First-principles data

crystal; space group; theory; average volume per atom [Å³ per atom]
LaSc2Zn; P4mm; PBEsol; 24.0
Ni2AuPb; Fm-3m; BEEF-vdW; 16.2